formula, symmetry, system, method, remark, result
InAl2N2As, Cm, -, HSE, -, D(E) averaged from about 0.4 eV below to about 0.4 eV above EF 0.034 states/eV per atom
orthorhombic HfPdSb, Pnma, "Cd on the Sb site, substitution level 1/8", GGA-PBEsol, -, substitution energy E_sub 0.83 eV
IrCo3, P-6m2, "(11-20) surface, 3.9 Å film", GGA-PBEsol, -, average distance from each atom to its closest neighbor 2.361 Å; vertical distance between the film's topmost and bottommost nuclei 2.461 Å; shortest nearest-neighbor distance 2.205 Å
trigonal Sn3S5Se, P31m, -, HSE06+D3, -, volume per atom 24.0 Å^3/atom
orthorhombic VCr2Pt8(001) slab, Immm, d_slab = 11.5 Å, vdW-DF2, -, vacuum work function 5.28 eV
hexagonal Ca3RhIn3Ge2, P-62m, -, GGA-PBEsol, -, frequency of the lowest Γ-point optical mode (negative values denote imaginary frequencies) 90.85 1/cm
Ag3Sn, P63/mmc, "(10-10) surface, 10.3 Å film", HSE, -, vacuum work function 4.28 eV
trigonal MgCd5Se2Te4, P3m1, "Sb on the Te site (site 3 of 4), substitution level 1/12", optB88-vdW, doubtful: it includes the strain energy of another functional's geometry, substitution energy E_sub 2.06 eV
2H-TaS2, P63/mmc, "I substituting for S, 1 in 16", r²SCAN, doubtful: it includes the strain energy of another functional's geometry, substitution energy E_sub 0.38 eV
VMnCoSi, F-43m, "(110) surface, 5.9 Å film", PBEsol+DMFT, -, maximum long-time d-shell magnetic moment in the paramagnetic phase 0.857 Bohr magnetons; max. instantaneous d moment 2.139 Bohr magnetons; mass enhancement m*/m 1.588
cubic Cu4Sn3Pb5, P-43m, -, r2SCAN+SOC, -, formation energy from the elements 0.17 eV per atom
WC-type molybdenum mononitride, P-6m2, -, GGA-PBEsol, -, D(E) averaged from about 0.4 eV below to about 0.4 eV above EF 0.542 states/eV per atom
tetragonal Ni4Cu3(100) slab, I4/mmm, d_slab = 4.9 Å, HSE12s, doubtful, vacuum work function 4.14 eV
monoclinic Pd7CuAu, Cm, -, optB86b-vdW, -, D(E) averaged from about 0.4 eV below to about 0.4 eV above EF 1.396 states/eV per atom
orthorhombic BaCaZnAs2(110) slab, Cmc21, d_slab = 8.4 Å, HSEsol, -, ionisation energy 3.36 eV
matlockite-type calcium hydride chloride, -, "neutral H vacancy, 48 atoms per supercell", r²SCAN, -, M_tot per cell 1 Bohr magnetons; largest on-site spin moment 0.050 Bohr magnetons